Q: What does a dielectric-dependent hybrid + SOC give for a LaScO<sub>3</sub>/SrZr<sub>0.25</sub>Sn<sub>0.75</sub>O<sub>3</sub> heterostructure on LaScO<sub>3</sub>(001)?
A: The valence band lineup (LaScO<sub>3</sub> measured from SrZr<sub>0.25</sub>Sn<sub>0.75</sub>O<sub>3</sub>) is 0.584 eV, the calculated band gap E<sub>g</sub> of LaScO<sub>3</sub> is 6.168 eV and the calculated band gap E<sub>g</sub> of SrZr<sub>0.25</sub>Sn<sub>0.75</sub>O<sub>3</sub> is 5.356 eV.

Task: estimate the r2SCAN+rVV10 with HSE06 band edges result for SrO (100) (Fm-3m) with a Ge<sub>2</sub>Sb<sub>2</sub>Te<sub>5</sub> (0001) (P-3m1) overlayer.
Answer: valence band lineup (Ge<sub>2</sub>Sb<sub>2</sub>Te<sub>5</sub> measured from SrO) 0.76 eV and conduction band lineup (Ge<sub>2</sub>Sb<sub>2</sub>Te<sub>5</sub> measured from SrO) -3.69 eV

Task: estimate the r2SCAN+rVV10 result for PbTiO<sub>3</sub> (100) (P4mm) with a VIr<sub>3</sub> (110) (Pm-3m) overlayer.
Answer: minimum interfacial distance 2.09 Å and interfacial dipole shift 0.42 eV

Task: estimate the r2SCAN+rVV10 with HSE06 band edges result for P6222 NbSi2(0001) on Fm-3m Cs2TeCl6(111) (remark: this method failed a lab check: a barrier's change between two metals on one substrate).
Answer: Schottky barrier Φ<sub>n</sub> 1.05 eV and Schottky barrier Φ<sub>p</sub> 2.14 eV

Task: estimate the r2SCAN+rVV10 result for YAlO<sub>3</sub> (110) (Pnma) with a Ga<sub>2</sub>O<sub>3</sub> (10-11) (R-3c) overlayer.
Answer: interfacial work of separation 2.90 J/m^2, minimum interfacial distance 1.85 Å and interfacial dipole shift 1.00 eV

Q: What does r2SCAN with HSE06 band edges give for a film of CaSi on H-terminated diamond (001) (remark: this method failed its lab check)?
A: The Schottky barrier Φ<sub>n</sub> is 2.64 eV and the Schottky barrier Φ<sub>p</sub> is 2.65 eV.

Q: What does r2SCAN+rVV10 give for a bilayer with SnS on top of ZrSe<sub>2</sub> (remark: unreliable, as it has next to no gap)?
A: The interlayer binding energy per unit area is 18.29 meV/Å^2, the interlayer distance is 3.259 Å and the dipole-induced potential step at the interface is -0.433 eV.

Q: What does r²SCAN give for a film of AgCa on a-Al<sub>2</sub>O<sub>3</sub> (remark: a learned potential made the glass; this method failed a lab check: effective work function on HfO₂)?
A: The effective gate work function φ<sub>m</sub>,eff is 3.365 eV.